| Compound | Symmetry | System | Method | Cleaving energy [J/m2] |
|---|---|---|---|---|
| trigonal PbCa2I6 | #162 | atomically thin sheet, 1-layer-thick film | HSE06+D3 | 0.1 |
| monoclinic Sn2Pt3SeS9 | #8 | atomically thin sheet, N = 2 layers | r2SCAN+D3(BJ) | 0.4 |
| TaS5 | P21/m | sheet, 1 layer | rVV10 | 0.3 |
| GaSF | Pnnm | sheet, 3 layers | HSE06+D3 | 0.3 |